Calculations on a (11-20)-oriented Al4N3P surface (#156) (d_slab = 6.5 Å) with r2SCAN yield a calculated band gap of 1.89 eV.
With LDA, we obtain for In at the Sn position in SnGeO4 (#113) (1 in every 4 substituted) a calculated widest gap near the Fermi level of 1.155 eV and a calculated gap between filled and empty levels of 0.000 eV.
Calculations on a neutral Ga vacancy defect (site 1 of 2) in InGa2AlSe6 (#146) (30 atoms per supercell, pure elements as reference) with PBEsol yield a defect formation energy of 3.19 eV.
Calculations on WMoTe4 (#31) with r2SCAN (remark: doubtful: it includes the strain energy of another functional's geometry) yield an energy of formation of -0.17 eV/atom.
Calculations on CoAg (#123) with r2SCAN yield a calculated band gap of 0.00 eV.
Calculations on a two-dimensional (2D) nanosheet of Sb4Se3Te3 (#8) (3 ML) with LDA yield a cleavage energy of 0.27 J/m2.
Calculations on a neutral Ge interstitial in 4H-Ge (P63/mmc) (32-atom cell, from the pure elements) with Tersoff (force field) yield a defect formation energy of 3.92 eV.
With HSE06@PBE, we obtain for a (110)-oriented film of magnesium oxide (MgO) (film thickness ~10 Å) an ionization energy of 5.98 eV.
Calculations on a (11-20)-oriented MgCdTe2 surface (#160) (d_slab = 6.9 Å) with HSE06@PBE yield a calculated smallest direct gap of 2.591 eV.
With r2SCAN, we obtain for a sheet of YLuCl6 an electron affinity of 2.96 eV.
With HSE06@PBE, we obtain for CdPbSSe (#160) a calculated band gap of 1.05 eV.
With PBEsol, we obtain for a sheet of Ta3Br8 a work function of 4.04 eV.
Calculations on a neutral S vacancy in Zn2SSe (P-4m2) (32-atom cell, from the pure elements) with PBE yield a defect formation energy of 3.47 eV.
Calculations on CsRbSnCl6 (F-43m) with PBE yield a shear modulus (Hill average) of 4.57 GPa, a Young's modulus (Hill average) of 11.73 GPa, a highest zone-centre vibration of the computed cell of 285.7 cm⁻¹, an energy of mixing from Cs2SnCl6 and Rb2SnCl6 in the Fm-3m structure of 1.853 meV/atom, a Poisson's ratio (Hill average) of 0.283 and a longitudinal speed of sound in a polycrystal of 2.219 km/s.
With LDA, we obtain for a two-dimensional (2D) nanosheet of BiSbI6 (#149) (1L) an ionization energy of 6.45 eV.
With PBEsol+SOC, we obtain for a (111) film of MgCd3 (about 10 Å thick) a density of states within about 0.2 eV of the Fermi level of 0.447 states/eV per atom.